Mg-Cu-Ga compound Mg4CuGa in I422 / HSE03 / elastic tensor component C33: 83.47 GPa / elastic tensor component C44: 29.00 GPa / Voigt-Reuss-Hill Poisson ratio ν_VRH: 0.329
Ga2SeTe2 in R-3m / rVV10 / elastic tensor component C33: 50.60 GPa / elastic tensor component C44: 5.58 GPa / Voigt-Reuss-Hill Poisson ratio ν_VRH: 0.390